Computed values

Within rev-vdW-DF2, NaPSn (P63mc, hexagonal) is found to have a ΔEf of -0.33 eV atom⁻¹.
Ta2VN3 (Amm2) was studied in optB86b-vdW, where its electronic DOS in a window of about ±0.2 eV centered on the Fermi energy equals 0.102 states/eV per atom.
Within r2SCAN meta-GGA, Al2NP (Pmc21) (-3% biaxial strain in the (010) plane) is found to have a lowest zone-center optical phonon frequency (negative if imaginary) of 144.2 cm-1, a direction-averaged lattice contribution to the thermal conductivity at 300 K of 66.47 W/mK and an average κL at 300 K (isotopically pure) of 66.48 W/mK.
Within PET-OMAD-S+D3(BJ) (machine-learned potential), Cl6Cs2InK (R-3, rhombohedral) is found to have a mean atomic volume of 30.6 Å3/atom.